According to SevenNet-l3i5 (machine-learned potential), the (110) surface of purple plague (AuAl2) in Fm-3m (6.4 Å film) has a surface energy of 1.01 J/m2.
According to PBE, gallium antimonide(110) surface in No. 123 (thickness t = 11.6 Å) has a surface energy of 0.30 J/m2.
According to PET-OMat-S (machine-learned potential), the (11-20) surface plane of TaNbC (tantalum niobium carbide) in No. 156 (thickness t = 7.8 Å) has a surface energy of 3.08 J/m2.
According to PET-OMat-S (machine-learned potential), the (100) surface plane of GaSn intermetallic in No. 119 (thickness t = 11.1 Å) has a surface energy of 0.33 J/m2.
According to PBE, the (11-20) surface of Al3PAs2 in P3m1 (7.9 Å film) has a surface energy of 0.74 J/m2.
According to MACE-MPA-0 (machine-learned potential), the (010) surface of MgCdZn2O4 in Cm (8.4 Å film) has a surface energy of 0.87 J/m2.
At the MACE-MPA-0 (machine-learned potential) level, the (010) surface of orthorhombic PtSi in Pnma (7.3 Å film) shows a surface energy of 1.46 J/m2.
At the SevenNet-l3i5 (machine-learned potential) level, the (10-10) surface plane of Mn3Ir intermetallic in No. 194 (thickness t = 8.9 Å) shows a surface energy of 2.40 J/m2.
At the PBEsol level, Fe2BaOS2(100) surface in No. 59 (thickness t = 3.8 Å) shows a surface energy of 0.50 J/m2.
According to PBEsol, the (100) surface of In2GaAs3 in I-4m2 (8.4 Å film) has a surface energy of 0.58 J/m2.
At the PBE level, the (110) surface of cristobalite-like GeSe2 in I-42d (10.2 Å film) (remark: doubtful: it includes the strain energy of another functional's geometry) shows a surface energy of 0.50 J/m2.
According to PBE, the (001) surface plane of Cu2NiSn intermetallic in No. 63 (thickness t = 6.5 Å) has a surface energy of 1.01 J/m2.
At the r²SCAN level, the (010) surface of In2GaAsSb2 in Imm2 (13.5 Å film) (remark: doubtful: it includes the strain energy of another functional's geometry) shows a surface energy of 0.48 J/m2.
At the PBEsol level, Pb5Se3Te2(100) surface in No. 12 (thickness t = 19.1 Å) shows a surface energy of 0.40 J/m2.
According to PBE+rVV10L, the (001) surface plane of Nb3Mo4 intermetallic in No. 12 (thickness t = 21.3 Å) (remark: doubtful: it includes the strain energy of another functional's geometry) has a surface energy of 3.26 J/m2.
At the RPBE level, titanium monoselenide(100) surface in No. 62 (thickness t = 9.6 Å) (remark: doubtful: it includes the strain energy of another functional's geometry) shows a surface energy of 0.90 J/m2.
According to PBEsol, the (10-10) surface plane of breithauptite (nickel antimonide) in No. 194 (thickness t = 10.2 Å) has a surface energy of 1.02 J/m2.
At the LDA level, the (11-20) surface plane of Co2NiSi6 (cobalt nickel silicide) in No. 164 (thickness t = 7.5 Å) shows a surface energy of 1.94 J/m2.
According to r²SCAN, the (100) surface of WPtPd in Imm2 (4.1 Å film) (remark: doubtful: it includes the strain energy of another functional's geometry) has a surface energy of 2.54 J/m2.
According to WC, B27 titanium monosilicide(010) surface (thickness t = 11.0 Å) (remark: doubtful: it includes the strain energy of another functional's geometry) has a surface energy of 2.13 J/m2.
At the PW91 level, the (110) surface of zinc-blende GaAs in F-43m (14.1 Å film) (remark: doubtful: it includes the strain energy of another functional's geometry) shows a surface energy of 0.61 J/m2. In experiments on it, the surface energy is 0.73 J/m² (single crystal, (110) face, indentation bend fracture).
At the PBEsol level, the (11-20) surface plane of KNaF2 (potassium sodium fluoride) in No. 166 (thickness t = 3.5 Å) shows a surface energy of 0.37 J/m2.
According to PET-OMAD-S (machine-learned potential), Pb2SeTe(11-20) surface in No. 166 (thickness t = 4.4 Å) has a surface energy of 0.25 J/m2.
At the PBE level, the (100) surface of ZrO2 in P42/nmc (7.2 Å film) (remark: doubtful: it includes the strain energy of another functional's geometry) shows a surface energy of 0.97 J/m2. In the lab, ZrO2 (tetragonal, P42/nmc) shows a mean surface energy of 0.9 J/m² (nanostructure, surface enthalpy, nanocrystalline samples, area from XRD crystallite size, oxide melt solution calorimetry).
At the PBE level, Al2NP(11-20) surface in No. 156 (thickness t = 3.5 Å) (remark: doubtful: it includes the strain energy of another functional's geometry) shows a surface energy of 0.37 J/m2.
At the PBEsol+D3 level, bismuth oxyselenide(101) surface in No. 139 (thickness t = 11.1 Å) (remark: doubtful: it includes the strain energy of another functional's geometry) shows a surface energy of 0.94 J/m2.
According to PBE, FeB-type hafnium monosilicide(100) surface (thickness t = 3.5 Å) has a surface energy of 2.36 J/m2.
According to PBE, antifluorite lithium telluride(111) surface (thickness t = 3.7 Å) (remark: doubtful: it includes the strain energy of another functional's geometry) has a surface energy of 0.25 J/m2.
According to PET-OMAD-S (machine-learned potential), the (100) surface plane of Ga4AlP5 (gallium aluminum phosphide) in No. 82 (thickness t = 4.4 Å) has a surface energy of 1.27 J/m2.
At the PBEsol level, sodium bismuth sulfide(010) surface in No. 43 (thickness t = 8.7 Å) shows a surface energy of 0.32 J/m2.
At the PET-OMat-S (machine-learned potential) level, the (010) surface plane of Sc3CoC4 (scandium cobalt carbide) in No. 71 (thickness t = 8.6 Å) shows a surface energy of 2.07 J/m2.
According to WC, hafnium silicon telluride(100) surface in No. 129 (thickness t = 7.3 Å) (remark: doubtful: it includes the strain energy of another functional's geometry) has a surface energy of 1.55 J/m2.